* AlSb (F-43m) at a substitutional Zn doping level of 2.7×10²⁰ cm⁻³ (Al-site dopant fraction x = 1.56%), periodic impurity array (q = 0), undoped r2SCAN+rVV10 latt. params., w/o SOC: r²SCAN (remark: the same calculation in HSE06 missed its lab check) calculated E$_{g}$(doped) − E$_{g}$(undoped), taken between host-like band edges -0.032 eV